Computed values

ordered Pt₂Ge₀.₅Sn₀.₅ (#187)
functional: PET-MAD-S 1.6 (machine-learned potential)
C11: 213.4 GPa
C12: 250.5 GPa
C13: 125.0 GPa
C33: 282.8 GPa
C44: 17.77 GPa

Ni₂CdSiO₆ (#164)
functional: PET-OMat-S (machine-learned potential)
remark: doubtful: it relaxed to a cell whose proportions differ from the given one's by over 8%
C11: 26.49 GPa
C12: 205.4 GPa
C13: 98.02 GPa
C33: 212.0 GPa
C44: 38.59 GPa

Mn₂SrBaO₆ (#187)
functional: CHGNet 0.3.0 (machine-learned potential)
C11: 111.0 GPa
C12: 54.59 GPa
C13: 28.97 GPa
C33: 140.8 GPa
C44: -7.11 GPa

BeCuAs (#194)
functional: DFT (PBEsol)
remark: doubtful
C11: -95.36 GPa
C12: 474.9 GPa
C13: 83.34 GPa
C33: 138.8 GPa
C44: 3.86 GPa

Pb2ZrTiO6 (Fm-3m)
functional: DFT (PBE)
remark: doubtful: the cell is unstable against strain in DFT
C11: 289.4 GPa
C12: 103.7 GPa
C44: -52.44 GPa
GH: 33.86 GPa
aggregate Young's modulus Y (VRH): 95.05 GPa
Poisson's ratio (Hill): 0.404
expt.: PbZr0.5Ti0.5O3 (alloy): shear modulus 30 GPa (ceramic, sample possibly porous)

AlB₂ (#191)
functional: SevenNet-0 (machine-learned potential)
C11: 390.7 GPa
C12: 177.8 GPa
C13: 44.93 GPa
C33: 318.4 GPa
C44: -14.26 GPa

NbVLi₂S₆ (#146)
functional: SevenNet-l3i5 (machine-learned potential)
C11: 67.88 GPa
C12: 35.24 GPa
C13: 30.98 GPa
C33: 68.59 GPa
C44: -6.90 GPa

InPGe (#194)
functional: PET-OMat-S (machine-learned potential)
remark: doubtful: it relaxed to a cell whose proportions differ from the given one's by over 8%
C11: 68.78 GPa
C12: 91.63 GPa
C13: 11.38 GPa
C33: 12.25 GPa
C44: 3.39 GPa

Hf₃P₂S₃ (#189)
functional: PET-MAD-S 1.6 (machine-learned potential)
C11: 245.6 GPa
C12: 122.8 GPa
C13: 20.93 GPa
C33: 167.6 GPa
C44: -84.90 GPa

rock-salt PbTe
functional: DFT (PBE)
C11: 108.1 GPa
expt.: C11 105.3 GPa (altaite, 298 K)

GaBiSeTe₂ (#160)
functional: PBE+D3(BJ)
remark: doubtful: the cell is unstable against strain in DFT
C11: 18.58 GPa
C12: 80.12 GPa
C13: 24.22 GPa
C33: 43.76 GPa
C44: -21.13 GPa

MoAl2 (I4/mmm)
functional: SevenNet-0 (machine-learned potential)
C11: 142.3 GPa
C12: 92.31 GPa
C13: 113.0 GPa
C33: 231.7 GPa
C44: 29.49 GPa